Boltzmann equation in r2SCAN+U run on LiNiVO4 in P4122, temperature: 300 (remark: without scattering by spins) finished: mean phonon thermal conductivity κ_ph at 300 K calculated using r2SCAN with a Hubbard U correction = 6.37 W m-1 K-1, smallest principal value of the lattice thermal conductivity tensor at 300 K from the Boltzmann transport equation with r²SCAN+U = 6.31 W m-1 K-1, κ_L,max/κ_L,min at 300 K from the r²SCAN+U phonon BTE = 1.03